We ran HSE06+D3(BJ) on In substituting for Hf in HfTiSe4 (P-3m1) (1 in 6) and found that its calculated gap between filled and empty levels is 0.000 eV.
We ran HSE06 on Sb substituting for Ga in zinc-blende GaAs (F-43m) (12.5% Sb) and found that its calculated gap between filled and empty levels is 0.000 eV.
When trigonal SbTe (P-3m1) is calculated with HSE06, the calculated gap between filled and empty levels is 0.054 eV.
We ran DD-r²SCANH on the neutral point defect V_N (site 2 of 3) in orthorhombic Ca2LaTaN4 (Pmn21) (simulation box of 32 atoms) and found that its calculated gap between filled and empty levels is 1.202 eV, its net spin moment of the cell is 1 μB and its largest spin moment on one atom is 0.092 μB.
When laitakarite (Bi4Se3) (R-3m) is calculated with HSEsol, the calculated gap between filled and empty levels is 0.000 eV.
We ran r²SCAN0 on the point defect Ge_Bi in trigonal Sr3Bi2 (P-3m1) (site fraction 1/12) and found that its calculated gap between filled and empty levels is 1.114 eV, its net spin moment of the cell is 1 μB and its largest spin moment on one atom is 0.452 μB.
When a neutral Rb vacancy in RbKCd2As2 (P-3m1) (24-atom cell) is calculated with LDA, the calculated gap between filled and empty levels is 0.000 eV.
We ran BEEF-vdW on triclinic Ge5Si (P-1) and found that its calculated gap between filled and empty levels is 0.026 eV.
We ran r2SCAN on the point defect Cd_Zn in stannite Ag2ZnSnTe4 (site fraction 1/4) and found that its calculated gap between filled and empty levels is 0.000 eV.
When Sr3Cr2O8 (C2) is calculated with HSE06, the calculated gap between filled and empty levels is 2.286 eV and the largest spin moment on one atom is 0.831 μB.
When the neutral point defect V_Y in monoclinic Y2MnNiO6 (C2/m) (simulation box of 40 atoms) is calculated with GAM, the calculated gap between filled and empty levels is 0.000 eV.
We ran LDA (VWN) on a neutral In interstitial in Ir3In7 (Im-3m) (40-atom cell) and found that its calculated gap between filled and empty levels is 0.000 eV.
When rhombohedral Ga4BAs4Sb (R3m) is calculated with HSE06, the calculated gap between filled and empty levels is 0.000 eV.
We ran r2SCAN on the neutral point defect Sb_i in cubic Sn3Sb4 (P-43m) (simulation box of 28 atoms) and found that its calculated gap between filled and empty levels is 0.000 eV.
We ran DD-PBE0 on the point defect Sb_Se in tetragonal Cs2SeF2Cl4 (I4/mmm) (site fraction 1/4) and found that its calculated gap between filled and empty levels is 2.614 eV, its net spin moment of the cell is 1 μB and its largest spin moment on one atom is 0.304 μB.
When the point defect Ge_In in InVO4-V (site fraction 1/4) is calculated with r²SCAN+D3(BJ), the calculated gap between filled and empty levels is 0.378 eV.